Calculated properties

With DFT-PBEsol, we obtain for rhombohedral hafnium titanium nitride (HfTiN2) (R3m, no. 160) a DOS within ~0.2 eV of E_F of 0.384 states/eV per atom, a mean carrier speed at the Fermi energy of 4.761 10⁵ m/s, a VRH shear modulus G of 86.66 GPa, a Hill-averaged Young's modulus of 227.9 GPa, a single-crystal elastic constant C11 of 324.8 GPa and a single-crystal elastic constant C12 of 147.6 GPa.